Calculated properties

Calculations on rhombohedral ordered NaTa0.5Nb0.5S3 (R3) with PBEsol (remark: doubtful) yield an average electron effective mass of 0.77 m_0. Calculations on a 2D form of monoclinic ordered MoS1.5Te0.5 (Cm) (2L) with r2SCAN+D3(BJ) yield an average electron effective mass of 0.58 m_0.